monoclinic Bi2AgSe3Cl [No. 11], (010) slab, 6.1 Å film | LDA | CBM depth below vacuum: 4.40 eV
cubic NaO3Cl, (110) slab, 9.3 Å film | r²SCAN+D3(BJ) | CBM depth below vacuum: 1.11 eV
monoclinic Ga3NAsSb [No. 8], (010) slab, 7.6 Å film | PBEsol | CBM depth below vacuum: 3.92 eV
pyrite PdN2 [Pa-3], (001) surface, 4.8 Å film | mBEEF | CBM depth below vacuum: 4.06 eV